[PBEsol + dilute-defect thermodynamics with r²SCAN vibrations] tetragonal tungsten silicide WSi₂ (space group I4/mmm), silicon antisite on the tungsten site (remark: not checked against measurements; may not be converged with the cell's size): log10 of the equilibrium concentration per lattice site at 400 °C (stoichiometric crystal) = -25.9, log10 of the equilibrium concentration per lattice site at 400 °C (0.2 at.% excess Si) = -7.6, log10 of the equilibrium concentration per lattice site at 400 °C (0.2 at.% excess W) = -55.4
[r²SCAN+rVV10] Ru(0001), with a quarter layer of O in hcp hollows (2×2), band of the umbrella of CH3 bonded to N (mixed with the antisymmetric deformation of CH3 bonded to N; 7 modes per cell) at the reacting site after the step Hf(NMe2)4 → Hf(NMe2)3* + NMe2*, simulation cell of 1.0 nm² (remark: such values missed their lab check in r2SCAN+rVV10; the product may have lower forms): harmonic wavenumber (intensity-weighted mean) = 1432 cm-1, harmonic wavenumber with D in place of H = 1080 cm-1
[r²SCAN+rVV10] amorphous SiO₂ with an areal OH density of 4.1 groups/nm², reaction O-H* + O-Mn(EtCp)* → (O)2Mn* + EtCpH (later ligand exchange; following O-H* + Mn(EtCp)2 → O-Mn(EtCp)* + EtCpH; the grafted Mn is bonded to one O and one OH of the surface), surface supercell of 1.45 nm² (remark: one patch of a glass that a learned potential made; the reference surface isn't in its lowest form): H-C distance at the transition state (a bond that the reaction forms) = 1.36 Å, O-H distance at the transition state (a bond that the reaction breaks) = 1.28 Å, Mn-C distance at the transition state (a bond that the reaction breaks, shortest of 5) = 2.25 Å, Mn-C distance at the transition state (a bond that the reaction breaks, longest of 5) = 3.01 Å, lower bound on the transition state's imaginary frequency = 1056 cm-1
[PBE0-D3(BJ) on r²SCAN+rVV10 geometries] vitreous TeO₂, reaction Te-O + H2O → Te-OH + H-O of one molecule with one Te-O bond, for one representative 2.13 Å Te–O bond, attacked Te coordinated by 4 O, leaving O by 2 Te, Te–O–Te angle 132° (remark: barely checked against measurements; a learned potential made the glass; probably about 0.2 eV too low, to judge by coupled cluster on molecules): transition-state energy (relative to the free gas and the empty glass) = 1.12 eV